First-principles data

LaPtGe2Si in I4mm, tetragonal by rev-vdW-DF2 => mean atomic volume 20.2 Å^3/atom
Hf2PdO in Cmcm by r²SCAN => mean atomic volume 15.0 Å^3/atom
ScTiCu4 in P4/mmm, tetragonal by SOGGA => mean atomic volume 13.6 Å^3/atom
beta-O in R-3m, rhombohedral, at 0.5 GPa by rev-vdW-DF2 (remark: doubtful: the pseudopotential, basis or grid may have caused an error) => mean atomic volume 16.6 Å^3/atom